First-principles data

| formula | symmetry | method | frequency of the highest phonon mode [cm^-1] | maximum longitudinal phonon frequency at the Gamma point [cm^-1] | phonon band center [cm^-1] | first-moment Debye temperature [K] | max. phononic bandgap width [cm^-1] | zero-point energy correction [meV atom⁻¹] |
|---|---|---|---|---|---|---|---|---|
| Ga2AlCrS6 | C2/c | r²SCAN | 431 | 431 | 247 | 473 | 0 | 45.9 |